Compound; Space group; Case; Functional; Remark; Result
wurtzite ZnO; P63mc; Cu on Zn's site next to N on O's site, charge +2, spin 1, about Cs symmetry, nucleus: O with 4 Zn at 1.92 to 2.02 Å, 3.93 Å from the atom with the most spin; PBEsol on HSE06 geometries; rough, as it's sensitive to the k-mesh; "a_iso(¹⁷O) -5.61 MHz; anisotropic part b of the ¹⁷O hyperfine interaction (A∥ = a_iso + 2b) -0.27 MHz"
gas-phase reaction SiMeF3 → SiF3 + Me; -; -; CCSD(T)//PBE0-D3(BJ); -; BDE_298 426.6 kJ mol⁻¹
F⁻ + WF2⁺ ion-pair channel of gas-phase WF3 under electron impact; -; -; CCSD(T)//ωB97X-D3(BJ); "not checked against measurements; a ground state's spin is unsure"; minimum energy thermochemically required for the reaction at 0 K 10.41 eV
Sc-substituted rutile TiO2 (8-f.u. supercell, 2 Sc_Ti, 1 oxygen vacancy); -; lowest arrangement found, (110) film clamped to the lattice of RuO2, space group Imm2, the ideal rutile cell's axes a ≤ b, single domain at 0 K and fixed strain; GGA-PBEsol; "the same calculation in r2SCAN+rVV10 missed its lab check; for one orientation of the dopants; undoped rutile TiO2 comes out much too soft"; "lowest principal static k-value 18.4; middle eigenvalue of ε_static 35.8; largest principal zero-frequency dielectric constant 46.1"
polar orthorhombic (Pca21) HfO2 with Y on 6.25% of the cation sites and compensating vacancies on 1.56% of the O sites, with the dopants filling adjacent cation planes in turn, normal to the polar phase's b axis; -; supercell of Hf30Y2O63, σij = 0 for all components; HSE06 on r2SCAN+rVV10 geometries; not checked against measurements; computed electronic band gap (counting any defect levels) 5.00 eV
the gas-phase dissociation FeCl → Fe + Cl; -; -; B2GP-PLYP-D3(BJ)//ωB97X-D3(BJ); "not checked against measurements; a ground state's spin is unsure"; ΔE_diss(0 K) 3.39 eV
elementary step MoOI2* + * → MoOI* + I* on Mo(111); -; -; harmonic transition-state theory on optB88-vdW//rev-vdW-DF2; "the same calculation in rev-vdW-DF2 missed its lab check on barriers; a bond is so stretched that an adsorbate may be little more than its pieces"; "base-10 logarithm of the forward reaction rate constant in s⁻¹ at 200 °C 11.2; base-10 logarithm of the forward reaction rate constant in s⁻¹ at 300 °C 11.4; base-10 logarithm of the forward reaction rate constant in s⁻¹ at 400 °C 11.6"
gaseous Co(CO)3(NO); -; name: tricarbonyl(nitrosyl)cobalt; binary-encounter-Bethe (BEB) theory on Hartree-Fock orbitals with an ωB97M-V threshold; "not checked against measurements; its ionization threshold is unsure; Hartree-Fock's electronic state may differ from DFT's; spin-contaminated"; "electron collisional ionisation rate coefficient in a Maxwellian plasma with kT_e = 2 eV 2.1e-16 m³/s; electron collisional ionisation rate coefficient in a Maxwellian plasma with kT_e = 3 eV 1.5e-15 m³/s; electron collisional ionisation rate coefficient in a Maxwellian plasma with kT_e = 5 eV 9.6e-15 m³/s; electron collisional ionisation rate coefficient in a Maxwellian plasma with kT_e = 10 eV 5.9e-14 m³/s"
gas-phase dissociation Hdmamp → (CH3)2NCHC(CH3)2OH + H; -; parent molecule: 1-dimethylamino-2-methyl-2-propanol; PBE0-D3(BJ)//ωB97X-D3(BJ); not checked against measurements; ΔE_diss(0 K) 3.73 eV
aqueous [MnCl(OH)(H2O)4]; -; octahedral, sextet; B3LYP-D4/C-PCM with 12 explicit outer waters; -; "average Mn–Cl bond length 2.541 angstrom; mean Mn–O(hydroxido) bond length 2.132 angstrom; average Mn–Ow bond distance 2.275 angstrom; hydrogen-bond number NHB (donor: solute, acceptor: outer waters) 8; H-bond count with outer waters (solute as acceptor) 5"
face-centered cubic Ir; -; V_Ir-mediated Zn_Ir diffusion, path: the lowest for long-range travel; GGA-PBEsol; -; Em 2.54 eV
non-crystalline In–Ga–Zn oxide with [In]:[Ga]:[Zn] = 5:1:6; -; "Zn atom (bonded to 4 O and 1 H; to 5 O without the defect; 1.96 Å from the defect) at an O vacancy holding one H (charge +1; as H on metal; the missing O was bonded to 1 In, 1 Ga and 2 Zn; nearest metals Ga at 1.8 Å, Zn at 2.0 Å, In at 2.1 Å, Zn at 2.7 Å and Zn at 3.0 Å)"; r²SCAN; "such values missed their lab check; a learned potential made the glass"; "QCC C_Q for Zn-67 -12.5 MHz; electric field gradient asymmetry parameter 0.68"
CuAu-I ordered InGaAs2; P-4m2; vacancy of Ga next to interstitial H, an ordered alloy, in its lowest form at each charge; HSE; not checked against measurements; "trap level Et − Ev (-/2-) 0.34 eV; dε(-1/-2)/dP, referenced to the VBM -17 meV/GPa; d[EC − ε(-1/-2)]/dP 121 meV/GPa"
monoclinic ZrO2, space group P21/c, with Ba on 6.25% and Mo on 6.25% of cation sites; -; zero stress, one Zr28Ba2Mo2O64 special quasirandom structure (SQS); DFT-LDA; not checked against measurements; "smallest pseudocubic lattice constant 5.126 angstrom; intermediate pseudocubic lattice parameter 5.205 angstrom; largest of the three pseudocubic cell lengths 5.299 angstrom"
NiAl; Pm-3m, no. 221; free-standing 3.04 nm thick (110) film, slab of 15 atomic layers, ordered N adlayer (8.6 atoms/nm²) on the top surface; r²SCAN; the adsorbed layer is unstable against desorbing as molecules; density of states at the Fermi energy per conductor atom 0.401 states/(eV atom)
α-cristobalite SiO2(101) slab terminated by 4.9 single Si–OH groups per nm² of surface; -; etch step (*O)3Si(SH) + HF(g) → (*O)2SiF(SH) + *OH (HF breaking the Si-O back bond), periodic slab with a lateral area of 1.63 nm²; HSE06-D3(BJ)//r2SCAN+rVV10; -; "computed HOMO–LUMO gap of the thin slab before the step, including surface states 6.45 eV; E_HOMO − E_vac of the slab before reaction -7.90 eV; E_LUMO (slab, before reaction, vs. vacuum) -1.45 eV; computed band gap of the thin slab with adsorbed products, including surface states 6.61 eV"